First-principles data

DFT (LDA) predicts that a two-dimensional structure of titanium dichloride (TiCl₂) (R3m, No. 160) (4 layers) has a reciprocal of the direction-averaged inverse hole effective mass of 0.616 m_0.

DFT-r2SCAN gives MgTiNi₂Bi₂ (I4̄2d, No. 122) a reciprocal of the direction-averaged inverse hole effective mass of 0.549 m_0.

DFT-r2SCAN gives Fr₂Sb₂As (Fmmm, No. 69) a reciprocal of the direction-averaged inverse hole effective mass of 0.518 m_0 and a formation energy referenced to the Fmmm phases of Fr₂Sb₃ and Fr₂As₃ of 18.72 meV/atom.

GLLB-SC gives HfZrSi4C6 (Cm) a reciprocal of the direction-averaged inverse hole effective mass of 0.936 m_0.

rVV10 predicts that PtSn₂Nb₂S₁₀ (Cm, No. 8) (remark: doubtful: the gap is so narrow that the bands may be inverted) has a reciprocal of the direction-averaged inverse hole effective mass of 0.712 m_0.

r2SCAN+rVV10 predicts that a two-dimensional structure of PbMn₂Br₆ (C2/m, No. 12) (1 layer) (remark: doubtful) has a reciprocal of the direction-averaged inverse hole effective mass of 0.878 m_0.

WC gives Cs₂TeI₄ (I4/mmm, No. 139) a reciprocal of the direction-averaged inverse hole effective mass of 4.215 m_0.

AM05 predicts that Ba₃SrMg₂S₄Br₄ (Amm2, No. 38) (remark: doubtful) has a reciprocal of the direction-averaged inverse hole effective mass of 0.765 m_0.

DFT-HSE06 predicts that CdAl₄Sb₄Se (Cm, No. 8) has a reciprocal of the direction-averaged inverse hole effective mass of 0.254 m_0 and a median of the energy distribution of optical transitions of 4.386 eV.

mTASK gives InAl2P2Sb (Imm2) a reciprocal of the direction-averaged inverse hole effective mass of 0.336 m_0.

rVV10 predicts that ZrSnSe₄ (Cmc2₁, No. 36) has a reciprocal of the direction-averaged inverse hole effective mass of 0.457 m_0, an isotropic shear modulus μ (Hill approximation) of 14.56 GPa, a VRH Young's modulus of 36.96 GPa and a ν (Hill average) of 0.269.

DFT-PBEsol gives Sc₅Ga₂N₇ (C2/m, No. 12) a reciprocal of the direction-averaged inverse hole effective mass of 0.428 m_0, an isotropic shear modulus μ (Hill approximation) of 138.3 GPa, a VRH Young's modulus of 340.3 GPa, a ν (Hill average) of 0.230 and a polycrystalline P-wave velocity of 8.787 km/s.

GLLB-SC gives a two-dimensional structure of ZrSnS₄ (C2/c, No. 15) (1 layer) a reciprocal of the direction-averaged inverse hole effective mass of 0.556 m_0.

MS0 gives BaSrPBr (R3m, No. 160) (remark: doubtful) a reciprocal of the direction-averaged inverse hole effective mass of 1.960 m_0.

PBEsol+D3(BJ) gives RbSrSb (P4/nmm, No. 129) (remark: doubtful) a reciprocal of the direction-averaged inverse hole effective mass of 0.912 m_0.

WC gives a two-dimensional structure of germanium selenide (GeSe) (R3̄m, No. 166) (3 layers) a reciprocal of the direction-averaged inverse hole effective mass of 0.258 m_0.

r2SCAN+rVV10 predicts that LiNbFeSn (F-43m) has a reciprocal of the direction-averaged inverse hole effective mass of 0.852 m_0.

DFT-r2SCAN gives Ba6In4O10TeSe (I4/mmm) a reciprocal of the direction-averaged inverse hole effective mass of 0.771 m_0 and a formation energy referenced to the P4/mmm phases of Ba₃In₂O₅Se and Ba₃In₂O₅Te of 3.175 meV/atom.

rev-vdW-DF2 gives hafnium trisulfide (HfS₃) (P2₁/m, No. 11) a reciprocal of the direction-averaged inverse hole effective mass of 0.663 m_0, an isotropic shear modulus μ (Hill approximation) of 27.13 GPa, a VRH Young's modulus of 67.49 GPa and a ν (Hill average) of 0.244.

DFT-PBEsol predicts that BeZn₃SeTe₃ (Cm, No. 8) has a reciprocal of the direction-averaged inverse hole effective mass of 0.294 m_0, an isotropic shear modulus μ (Hill approximation) of 27.33 GPa, a VRH Young's modulus of 70.35 GPa, a ν (Hill average) of 0.287 and a polycrystalline P-wave velocity of 4.062 km/s.

r2SCAN+rVV10 gives RbLi₂YCl₆ (R3̄, No. 148) (remark: doubtful) a reciprocal of the direction-averaged inverse hole effective mass of 1.510 m_0.

r2SCAN+SOC gives CdZn3S3Se (Cm) a reciprocal of the direction-averaged inverse hole effective mass of 0.421 m_0.

DFT-PBEsol predicts that GaSiO₃ (P3̄1m, No. 162) has a reciprocal of the direction-averaged inverse hole effective mass of 1.077 m_0.

GAM gives CsHgTlCl₆ (P312, No. 149) (remark: doubtful) a reciprocal of the direction-averaged inverse hole effective mass of 4.687 m_0.